Calculated properties

[r²SCAN+rVV10] C28H20Fe2N4O20Sr (P-1): energy above the convex hull = 186 meV/atom, cohesive energy (E_coh) = 5.34 eV per atom, density ρ = 2.01 g/cc